| Crystal | Symmetry | System | Theory | Remark | Result |
|---|---|---|---|---|---|
| Ir3Pd | Pmmn | - | r2SCAN | - | density of states within about 0.2 eV of the Fermi level 1.438 states/eV per atom; shear modulus (Hill average) 106.6 GPa; Young's modulus (Hill average) 287.9 GPa; Poisson's ratio (Hill average) 0.350; longitudinal speed of sound in a polycrystal 4.840 km/s; transverse speed of sound in a polycrystal 2.327 km/s |
| GdGaO3 | Pm-3m | lattice fixed to that of LaGaO3 | HSE06 | doubtful: the result may have an error that comes from the set-up or the analysis | onset of strong absorption (10 per μm) 5.831 eV; reflectance at 589 nm 11.50 %; refractive index at 589 nm 2.026; refractive index at 193 nm 2.210; extinction coefficient at 193 nm 0.346 |